Simulation summary

Compound, experiment, Theory, Remark, Result
hexagonal MoSe2(0001) on a tetragonal BaMoO4(001) substrate, -, r2SCAN+rVV10, -, work of separation W_sep 0.306 J/m2; smallest cross-interface atomic separation 3.12 Å; interface dipole potential step ΔV 0.0245 eV
hexagonal PdTe(10-10) on an orthorhombic Ba2ZnSb2(010) substrate, -, r2SCAN+rVV10, -, smallest cross-interface atomic separation 2.93 Å; interface dipole potential step ΔV 2.25 eV
cubic TmAu(111) on a hexagonal WC(11-20) substrate, -, r2SCAN+rVV10, -, work of separation W_sep 3.13 J/m2; smallest cross-interface atomic separation 2.31 Å; Φ(TmAu) − Φ(WC) -2.05 eV
rhombohedral RbYS2(10-14) on a tetragonal AlInAs2(100) [zincblende (110)] substrate, -, r2SCAN+rVV10, -, work of separation W_sep 0.672 J/m2; smallest cross-interface atomic separation 2.31 Å; interface dipole potential step ΔV -1.66 eV
hexagonal MoS2(0001)/rhombohedral MgPdF6(01-12) junction, -, r2SCAN+rVV10 with HSE06 band edges, -, band offset VBM(MoS2) − VBM(MgPdF6) 3.61 eV; band offset CBM(MoS2) − CBM(MgPdF6) 0.815 eV
tetragonal Sr3Ti2O7(001) on a hexagonal MoSe2(0001) substrate, -, r2SCAN+rVV10, -, work of separation W_sep 0.429 J/m2; smallest cross-interface atomic separation 3.25 Å; interface dipole potential step ΔV -0.532 eV
"In0.1875Al0.125Ga0.6875P/AlP heterojunction, strained to GaAs (001)", -, HSE06 with spin–orbit coupling, -, band offset CBM(AlP) − CBM(In0.1875Al0.125Ga0.6875P) -0.473 eV; band offset VBM(In0.1875Al0.125Ga0.6875P) − VBM(AlP) 0.469 eV; theoretical band gap E_g of In0.1875Al0.125Ga0.6875P 1.89 eV; theoretical band gap E_g of AlP 1.89 eV
Pm-3n Cr3Si(111) on Pmn21 TaIrTe4(001), -, r2SCAN+rVV10, -, work of separation W_sep 1.65 J/m2; smallest cross-interface atomic separation 2.57 Å; Φ(Cr3Si) − Φ(TaIrTe4) -0.395 eV
In0.125Ga0.875As/In0.3125Al0.0625Ga0.625As0.75P0.25 on GaAs(001), -, HSE06 with spin–orbit coupling, -, band offset CBM(In0.3125Al0.0625Ga0.625As0.75P0.25) − CBM(In0.125Ga0.875As) 0.0898 eV; band offset VBM(In0.125Ga0.875As) − VBM(In0.3125Al0.0625Ga0.625As0.75P0.25) 0.0976 eV; theoretical band gap E_g of In0.125Ga0.875As 1.09 eV; theoretical band gap E_g of In0.3125Al0.0625Ga0.625As0.75P0.25 1.28 eV
GaN/In0.1875Ga0.8125N on ZnO(0001), -, HSE06 with spin–orbit coupling, -, band offset CBM(In0.1875Ga0.8125N) − CBM(GaN) -0.457 eV; theoretical band gap E_g of GaN 3.04 eV
"fcc Cu(111) contact on ε-GaSe(0001), coincidence cell 2", "Cu on GaSe: Schottky barrier for holes = 0.68 eV (single crystal, internal photoemission)", r2SCAN+rVV10 with HSE06 band edges, this method failed a lab check: a barrier's change between two metals on one substrate, barrier height Φ_Bn 0.435 eV; barrier height Φ_Bp 1.35 eV
PtTe2 monolayer on a Sc(10-10) electrode, -, r2SCAN+rVV10 with HSE06 band edges, "the sheet didn't stay whole; this method failed a lab check: a barrier's change between two contacts, against spectra", barrier height Φ_Bn 1.26 eV; barrier height Φ_Bp -0.605 eV